compound; case; method; remark; result
non-crystalline In-Zn oxide of metal composition In:Zn = 5:1; "O atom (bonded to 4 In; 3.00 Å from the defect) at an O vacancy (charge 0; the missing O was bonded to 2 In and 1 Zn; nearest metals In at 1.2 Å, In at 2.1 Å, Zn at 2.2 Å, Zn at 3.1 Å and In at 3.4 Å)"; HSE06 on r2SCAN geometries; "such values missed their lab check; a learned potential made the glass"; quadrupole coupling C_Q of ¹⁷O 2.15 MHz
amorphous Si3N4 with 4.3 NH2 and 4.3 NH per nm²; "O atom (in a molecule with no bond to the surface; bonded to H and C; accepting an H bond from N, donating an H bond to N) of intact adsorbed MeOH, coverage 0.86 per nm²"; PBEsol ΔSCF on r2SCAN+rVV10 geometries; "its lab check passed, but had no case like this; one small patch, and a learned potential made the glass; the surface is metastable, as it has a lower form"; core-level O 1s binding energy (from the vacuum level of the adsorbate-free surface, calibrated to one measured line) 536.49 eV
nitrogen on the oxygen site near the interface of a-HfO2 on a-In2O3; 0.6 Å into the amorphous In2O3 from interface 1; TASK; "one site in one model; a metastable level in HSE06; the glass itself may hold the carrier; includes a wider rearrangement of the stack; the same calculation in HSE06 missed its lab check"; "transition level above valence band of amorphous In2O3 (+4/+3) 1.26 eV; transition level above valence band of amorphous In2O3 (+3/+2) 1.50 eV; transition level above valence band of amorphous In2O3 (+1/0) 0.82 eV"
an O vacancy near the interface of amorphous Hf0.5Zr0.5O2 on amorphous SiO2; 0.3 Å into the amorphous Hf0.5Zr0.5O2 from interface 1, total charge 0, reaction: the O vacancy + H2 → 2 H on its cations; r2SCAN + transition-state theory with a kT/h prefactor; "one path at one site in one model; the H2 is bound to the site; not checked against measurements"; "log10 of the zero-point-corrected reverse rate per second (at 125 °C) -2.0; log10 of the zero-point-corrected reverse rate per second (at 400 °C) 4.3"